| crystal | symmetry | case | functional | result | experimental value |
|---|---|---|---|---|---|
| Ni2TeS3 | R-3m | - | r²SCAN+rVV10 | formation energy -0.32 eV per atom | - |
| Tl2NiMnO6 | R3, no. 146 | - | r²SCAN+U | theoretical energy band gap 0.92 eV | - |
| HgCdIn4Se8 | F-43m, no. 216 | temperature: 300 | DFT-r2SCAN | maximum directional lattice thermal conductivity at 300 K from the Boltzmann transport equation with r2SCAN 1.37 W/(m·K); Tr(κL)/3 of the isotopically pure material at 300 K (BTE, r2SCAN functional) 1.38 W/(m·K); τ_4ph⁻¹/τ_tot⁻¹ for heat-carrying modes (r2SCAN-BTE, T = 300 K) 14.0 %; Λ50 at 300 K (phonon BTE, r2SCAN) 29.6 nm; r2SCAN-BTE κl ∥ a at 300 K 1.37 W/(m·K); κ_lat,b (300 K, BTE, r2SCAN) 1.37 W/(m·K) | - |
| Mg3In2B2 | R-3m, no. 166 | spin-orbit: if heavy | DFT-r2SCAN | smallest principal value of the phonon-limited resistivity tensor at 300 K 8.80 μΩ·cm; ratio of the largest to the smallest principal resistivity 2.53; Ziman resistivity ρe-ph at T = 77 K (r²SCAN plus SOC correction, if any) 1.97 μΩ·cm; r2SCAN phonon-limited temperature coefficient of resistivity α at 300 K with any correction for spin-orbit coupling 0.377 % per K; Drude relaxation time at 300 K (r2SCAN, with any spin-orbit correction) 9.4 fs; plasma frequency ωp (r²SCAN, with any spin-orbit correction) 6.88 eV | - |
| Ni9In7Ga2 | P-62m, no. 189 | - | DFT-r2SCAN | line resistivity at 8 nm linewidth and 300 K (square cross-section, r2SCAN) 7.5 μΩ·cm | - |
| zircon (ZrSiO4) | - | temperature: 300 | DFT-r2SCAN | lattice thermal conductivity along the c axis at 300 K (BTE, r2SCAN) 24.18 W/(m·K); phonon thermal conductivity divided by linear expansion coefficient at 300 K from r2SCAN 7.55 MW/m | thermal conductivity 4.8 W/(m K) (zircon, along c, 298 K) |
| KTlRe2O8 | P-1, no. 2 | (001)-oriented surface | DFT-r2SCAN | surface energy γ 0.18 J/m2 | - |
| Tl2Si2O5 | Fm-3m, no. 225 | - | G0W0 with spin-orbit coupling | theoretical energy band gap 5.40 eV | - |
| Al2N3H3 | Cmc21, no. 36 | - | r²SCAN, of the electrons alone, at long wavelengths | Δn 0.034; RI 1.836 | - |
| TcMn3B4 | Cmc21, no. 36 | - | DFT-r2SCAN | bulk elastic modulus 241 GPa | - |
| CuHg2AlSe4 | I-42m, no. 121 | - | DFT-HSE06 | theoretical min. direct gap 0.90 eV; density 6.58 g/cm³; energy above the convex hull of competing phases 14 meV atom⁻¹ | - |
| Si6Sb3As | R3m, no. 160 | - | HSE06+D3 | theoretical min. direct gap 0.52 eV; density 4.20 g/cm³; energy above the convex hull of competing phases 134 meV atom⁻¹ | - |
| CsGaTe2 | C2/c, no. 15 | gap: HSE06, wavelength: 248, period: 100, width: 30, height: 150 | Meep, on r²SCAN with the gap of HSE06 | extinction ratio of the wire-grid polariser at a wavelength of 248 nm 44.4 dB; pass-axis transmittance of the wire grid at 248 nm 41 % | - |
| TlIn3S3 | Pnnm | temperature: 300 | derived from AMSET without the carriers' screening of phonons (r²SCAN's bands fitted to HSE06's, with spin-orbit coupling), and from the phonons' Boltzmann equation (r²SCAN+rVV10) | peak n-type ZT at 300 K with the calculated lattice thermal conductivity 0.10 | - |
| yttrium hafnate pyrochlore | - | - | Meep, on r²SCAN with the gap of HSE06 | extinction ratio of the wire-grid polariser at a wavelength of 193 nm 4.6 dB; pass-axis transmittance of the wire grid at 193 nm 68 % | - |
| BaSr2(AsO4)2 | R-3m | - | DFT-r2SCAN | formation energy -2.51 eV per atom | - |
| Zr2OsPtSb2 | I-42d | - | Meep, on r²SCAN with the gap of HSE06 | extinction ratio of the wire-grid polariser at a wavelength of 365 nm 51.7 dB; pass-axis transmittance of the wire grid at 365 nm 56 % | - |
| LiLu2AgMg8S12 | C2, no. 5 | temperature: 300 | Boltzmann equation in r²SCAN | ratio of κL in the most conductive direction to that in the least conductive at 300 K (Boltzmann transport, r²SCAN) 1.10; r2SCAN average phonon linewidth-to-frequency ratio at 300 K 3.9 % | - |
| InBO2 | P-6m2 | - | r²SCAN+rVV10 with independent particles and HSE06's gap | polarization anisotropy of the absorption onset 0.77 eV; ion-clamped dielectric constant within the independent-particle approximation (IPA) 6.05; photovoltaic efficiency limit for an absorber thickness of 500 nm 16.1 %; α(589 nm) 8.59 per μm | - |
| Cd2SbAs3 | C2, no. 5 | (100)-oriented surface | r²SCAN+rVV10 | surface energy γ 0.72 J/m2 | - |
| TlSn2SbTe2 | P-3m1, no. 164 | spin-orbit: if heavy | Eliashberg theory (on r²SCAN's linear response, with PBEsol's spin-orbit correction) | r2SCAN-based isotropic Migdal–Eliashberg critical temperature corrected for spin-orbit interaction where applicable 5.5 K; anisotropic Eliashberg Tc with the r2SCAN functional (incl. SOC correction, if any) 5.6 K; EPC constant λ (r2SCAN, SOC-corrected where applicable) 1.06; r2SCAN logarithmically averaged phonon energy ħω_log, with the spin-orbit coupling correction if any 7.2 meV; r2SCAN electronic specific heat coefficient γ, including any spin-orbit correction 16.34 mJ/(mol K²); defect-free London length λL calculated with r2SCAN, including the spin-orbit correction if any 81 nm | - |
| HfTiSn2O6 | R3 | - | DFT-HSE06 | theoretical min. direct gap 2.89 eV | - |
| TaPo2Te3 | Cmcm, no. 63 | - | vdW-DF-cx | density 8.84 g/cm³; density of states at the Fermi energy 0.54 per eV per atom | - |
| GeSiS4 | P-4m2, no. 115 | - | ensemble Monte Carlo (on r²SCAN's valleys corrected by HSE06) | electron v_avg from x = 0 to 50 nm under an applied field of 100 kV/cm 1.14 10⁷ cm/s; drift velocity of electrons in an electric field of 100 kV/cm 1.22 10⁷ cm/s | - |